Calculated properties

Q: What does HSE give for FrHTe (Amm2)?
A: The computed min. direct gap is 1.59 eV, the computed band-gap energy (incl. SOC) is 1.07 eV and the computed direct band gap with SOC is 1.41 eV.

Task: estimate the HSE result for CoMgBaF6 (C2/c).
Answer: computed min. direct gap 5.15 eV

Q: What does HSE give for Cs3TmY2Te6 (C2/m) (remark: 4f levels left out)?
A: The computed min. direct gap is 2.59 eV, the computed band-gap energy (incl. SOC) is 1.65 eV and the computed direct band gap with SOC is 2.45 eV.

Q: What does r²SCAN give for K3DyV2O8 (P-3m1) (remark: 4f levels left out)?
A: The computed min. direct gap is 3.91 eV.

Task: estimate the r²SCAN result for IrSr2RbO5 (Immm).
Answer: computed min. direct gap 0.37 eV

Task: estimate the HSE result for FeCuBr2Cl2 (P1).
Answer: computed min. direct gap 2.15 eV

Q: What does HSE give for SnRb2Te5 (I4/mcm)?
A: The computed min. direct gap is 1.09 eV, the computed band-gap energy (incl. SOC) is 1.03 eV and the computed direct band gap with SOC is 1.03 eV.

Q: What does HSE give for Sr2MnN3 (P-1)?
A: The computed min. direct gap is 1.75 eV.